Compound & Symmetry & Method & Atomic volume [Å3/atom] \\
\hline
BiInOS2 & P4/nmm & r2SCAN+D3(BJ) & 20 \\